First-principles data

r2SCAN+rVV10 gives LiSr2GeN2 (P21/m) a net moment of 0.00 μB/atom. r²SCAN predicts that La3YSb2 (No. 115) (remark: the magnetic order is undecided) has a largest atomic moment of 0.13 μB, a magnetisation of 0.02 T, a size of the spin polarisation at Fermi level of 5 % and a lead of parallel spins over the best other order of 1 meV per magnetic atom. PBEsol gives Zr6MoSb2 (No. 189) a density of 7.68 g/cm³ and a states at Fermi level of 0.61 per eV per atom. r²SCAN gives Sc2CuZn3 (No. 166) a density of 6.03 g/cm³, an energy above competing phases of 13 meV/atom, a cohesive energy of 3.09 eV/atom and a states at Fermi level of 0.53 per eV per atom. r²SCAN gives LuGeF7 (No. 14) an energy of formation of -3.44 eV/atom. r²SCAN gives LiScSe2 (No. 59) an electronic permittivity of 7.28, a lowest optical vibration at Γ of 86 cm⁻¹ and a highest vibration at Γ, with the longitudinal shift of 327 cm⁻¹. r²SCAN predicts that Li4MoO5 (No. 79) has a density of 3.82 g/cm³, an energy above competing phases of 32 meV/atom and a cohesive energy of 4.88 eV/atom. r²SCAN gives YScGeH (No. 139) a net moment of 0.00 μB/atom. HSE06 gives NaLaCdO3 (No. 44) a volume of 14.6 Å³/atom. r2SCAN+D4 predicts that Hg2NbOF5 (P1) has an energy of formation of -2.47 eV/atom. r²SCAN gives ReAlSi (No. 44) a net moment of 0.00 μB/atom. HSE06 gives Ba3BiN (P63/mmc) a theoretical least direct gap of 1.41 eV. r²SCAN gives Cs2SbF7 (No. 225) (remark: without LO-TO splitting) a top optical phonon of 643 cm-1. r2SCAN+rVV10 gives NaRh2AgBi2 (No. 164) an energy of formation of -0.15 eV/atom. r²SCAN gives IBr2Cl (Pmma) a field gradient Vzz at I of 186.56 10²¹ V/m², an asymmetry η of the gradient at I of 0.07 and a frequency of ¹²⁷I's highest NQR line of 930.2 MHz. r2SCAN+rVV10 gives thallium arsenic selenide (Tl3AsSe3) (No. 160) a density of 7.63 g/cm³, an energy above competing phases of -24 meV/atom and a cohesive energy of 2.97 eV/atom. Experimentally, it has a density of 7.7 g/cm³. r2SCAN+rVV10 predicts that sodium stannite (Na2SnO2) (No. 60) has an energy of formation of -1.62 eV/atom. r²SCAN gives LiTaMoO6 (No. 60) a theoretical least direct gap of 2.90 eV. r²SCAN predicts that RbLi3O2 (No. 12) has a net moment of 0.00 μB/atom. r2SCAN+rVV10 gives KAuSe2 (P4/mbm) an energy of formation of -0.68 eV/atom. r2SCAN+rVV10 gives CaGeI4 (No. 11) a hole mass in the heaviest direction of 8.50 mₑ, a holes' distance to the next band at their edge of 0.24 eV, an electrons' least distance to the next band, among the states near their edge of 0.14 eV, a holes' least distance to the next band, among the states near their edge of 0.00 eV, an electron mass in the lightest direction within the layers of 0.24 mₑ and a ratio of the heaviest to the lightest electron mass within the layers of 187.8. r²SCAN predicts that RhSbTe (No. 198) (remark: without LO-TO splitting) has a top optical phonon of 217 cm-1. r²SCAN predicts that Li8ThO6 (No. 148) has a net moment of 0.00 μB/atom. PBE gives NbIrB (No. 62) an energy of formation of -0.59 eV/atom.